Simulation summary

According to r2SCAN+rVV10, the reaction Al-N + H2O → Al-OH + H-N of one molecule with one Al-N bond in Al$_3$O$_3$N with an amorphous structure (at one 1.89 Å bond picked as typical, with the attacked Al bonded to 2 O and 2 N, and the leaving N to 4 Al at angles of 95°, 105° and 127° to the bond, in the product) (remark: a learned potential made the glass; other bonds change too; the molecule falls apart with no barrier; the attacked bond doesn't fully break) has a distance from the attacked Al to the leaving N of 1.95 Å, a distance from the attacked Al to the molecule's O of 1.96 Å, a distance from the molecule's O to the transferred H of 1.91 Å and a distance from the leaving N to the transferred H of 1.02 Å.